First-principles data

Compound  Space group  System  Method  Remark  Result
Cu₃SbTeS₃  Cm  -  DFT (r2SCAN)  -  density ρ 5.222 g/cm³; avg. NN distance rNN 2.344 Å; mean bond length at the S site for 4-fold coordination 2.344 Å; mean bond length at the Te site for 4-fold coordination 2.613 Å
InSeS  P21/c  neutral H interstitial, 24-atom cell, from the pure elements  DFT (r2SCAN)  -  defect formation enthalpy ΔHf 0.69 eV
WPt₆Ag  P4/mmm  -  DFT (PBEsol)  -  near-Fermi-level density of states (DOS, window half-width ≈ 0.4 eV) 0.706 states/eV per atom
(11-20) Hf₂TiVN₄ surface  R-3m  6.2 Å thick film  DFT (PBEsol)  -  avg. NN distance rNN 2.026 Å; slab thickness between the outermost nuclei 4.546 Å; minimum distance between any two atoms 1.922 Å
(0 0 1) YScN₂ surface  I4₁/amd  13.9 Å thick film  hybrid DFT (HSE06)  -  surface formation energy 1.12 J/m²
beta-TeO₃  -  Hf-on-Te substitution, 1 out of 8  DFT (LDA)  -  net spin magnetic moment per cell 2 Bohr magnetons; maximum local spin moment 0.120 Bohr magnetons
Ti₃SiO₈  Cm  -  hybrid DFT (HSE06)  -  theoretical largest eigenvalue gap in the neighborhood of the Fermi level 4.335 eV; theoretical E_LUMO − E_HOMO 4.335 eV
(1 0 1) Zr₄AlAs surface  P4/mcc  8.4 Å thick film  hybrid DFT (HSE06)  doubtful: it includes the strain energy of another functional's geometry  surface formation energy 1.88 J/m²
Sc2C3N6  C2/m  -  BLYP  -  average electron effective mass 0.88 m0
Y₂Pd₅Cu₅  Pmmm  Sr-on-Y substitution (18-fold site), 1 out of 4  r2SCAN+SOC  doubtful: it includes the strain energy of another functional's geometry  energy of substitution 0.91 eV
Ba₃MgAg₃  P-1  -  DFT (PBEsol)  -  near-Fermi-level density of states (DOS, window half-width ≈ 0.4 eV) 0.692 states/eV per atom
(1 0 0) Cs₂PbCl₂Br₂ surface  I4/mmm  5.6 Å thick film  DFT (r2SCAN)  -  electron affinity χ 1.77 eV
Hf5SSe9  P1  P substituting for Se (site 7 of 9), 1 in 18  r2SCAN+D3(BJ)  -  a 3.715 Å; unit-cell parameter b 6.137 Å; c-axis length 16.21 Å; mean dopant–neighbour distance over the 3 closest atoms 2.523 Å; atomic volume change ΔΩ/Ω0 -1.537 %
Ba₂AlTe₄  P2₁/m  Br-on-Te substitution (site 1 of 3), 1 out of 16  r2SCAN+SOC  doubtful  near-Fermi-level density of states (DOS, window half-width ≈ 0.4 eV) 0.122 states/eV per atom
CaLa₂O₄  Fd-3m  neutral vacant Ca site, supercell of 28 atoms  DFT (PBEsol)  -  net spin magnetic moment per cell 2 Bohr magnetons; maximum local spin moment 0.217 Bohr magnetons
V₂PtSi₂  P4/mbm  Cr-on-vanadium substitution, 1 out of 12  DFT (r2SCAN)  doubtful: it includes the strain energy of another functional's geometry  energy of substitution 0.21 eV
Au7CuIn2Sb2  C2/m  neutral Au-on-In antisite, 24-atom cell, from the pure elements  hybrid DFT (HSE06)  doubtful: it includes the strain energy of another functional's geometry  defect formation enthalpy ΔHf 1.00 eV
(0 0 1) VSi₂O₆ surface  C2/c  7.5 Å thick film  r2SCAN+rVV10  -  near-Fermi-level density of states (DOS, window half-width ≈ 0.2 eV) 0.161 states/eV per atom; spin polarisation in the vicinity of the Fermi level 100 %; maximum local spin moment 1.617 Bohr magnetons
Cr₂CoGe  F-43m  Sn-on-Ge substitution, 1 out of 8  PBEsol+DMFT  -  long-time d-shell moment in the paramagnet (maximum over sites) 1.175 Bohr magnetons; largest equal-time local magnetic moment of any d shell 2.233 Bohr magnetons
La3RhZn3Sn2  P-62m  -  DFT (PBEsol)  -  volume per atom 23.2 Å³/atom
ordered ZrSb₀.₅As₀.₂₅P₀.₂₅  P-3m1  neutral vacant As site, supercell size: 32 atoms, reference: pure elements  hybrid DFT (HSE06)  doubtful: it includes the strain energy of another functional's geometry  defect formation enthalpy ΔHf 4.72 eV
(11-20) Ba₂PtSi surface  R3m  4.3 Å thick film  DFT (PBEsol)  doubtful  near-Fermi-level density of states (DOS, window half-width ≈ 0.2 eV) 1.069 states/eV per atom
(11-20) ordered Cd₀.₆Zn₀.₄Se₀.₂Te₀.₈ surface  R3m  6.6 Å thick film  PET-MAD-S 1.6 (machine-learned potential)  -  surface formation energy 0.33 J/m²
(1 0 1) RbSrCl₂Br surface  P4/mbm  4.7 Å thick film  DFT (LDA)  -  electron affinity χ 3.12 eV
(10-10) Y₃Ir₂AgIn₃ surface  P-62m  19.7 Å thick film  DFT (r2SCAN)  -  surface formation energy 1.32 J/m²
In₅GaP₂Sb₄  Cm  neutral vacant In site (site 1 of 5), supercell size: 24 atoms, reference: pure elements  SevenNet-0 (machine-learned potential)  -  defect formation enthalpy ΔHf 1.65 eV
(0 1 0) Cs₂TlAs surface  Amm2  11.2 Å thick film  hybrid DFT (HSE06)  -  surface formation energy 0.22 J/m²
(0 1 0) BaAgBiS₃ surface  P2₁/m  8.2 Å thick film  optB88-vdW  -  ionization potential 4.88 eV
(1 0 0) La₂Ir₂Pt₂P₃ surface  I-4m2  4.1 Å thick film  hybrid DFT (HSE06)  -  vacuum work function 4.15 eV
TaRuGe  P-6m2  (11-20) surface, 8.5 Å film  DFT (r2SCAN)  -  near-Fermi-level density of states (DOS, window half-width ≈ 0.2 eV) 0.814 states/eV per atom
In2Ga4AlSb7  Imm2  neutral Al-on-In antisite, 28-atom cell  DFT (r2SCAN)  -  mean outward NN displacement Δr around the defect -0.123 Å; largest displacement magnitude among host-lattice atoms 0.139 Å
(0 0 1) ordered ScTa₀.₅Nb₀.₅Ge surface  P-4m2  22.1 Å thick film  v2-sregTM  -  vacuum work function 2.70 eV